Calculated properties

AgIn$_2$Sb (Amm2), keeping the In$_2$AuSb lattice | DFT (PBEsol) (remark: doubtful) | density of states within about 0.2 eV of the Fermi level 0.352 states/eV per atom
NiCuDyGe$_2$ (I$\bar{4}$m2) | DFT-LDA (remark: doubtful) | density of states within about 0.2 eV of the Fermi level 3.533 states/eV per atom